{"formula": "Fe₂BiLaO₆", "sg": "R3", "case": "biaxially strained by +0.8% in the (0001) plane", "xc": "PBEsol", "remark": "doubtful", "volume [Å3/atom]": 11.4}
{"formula": "ZrCs₂F₄Br₂", "sg": "P4/mmm", "case": "uniaxial strain ∥ [001]: +2%", "xc": "PBEsol", "volume [Å3/atom]": 25.8}
{"formula": "Al₃NPAs", "sg": "P3m1", "case": "uniaxial strain ∥ [0001]: -2.4%", "xc": "PET-OMat-S+D3(BJ) (machine-learned potential)", "volume [Å3/atom]": 17.2}
{"formula": "Ba₄P₂FCl", "sg": "C2/m", "xc": "PBE+D4", "volume [Å3/atom]": 32.9}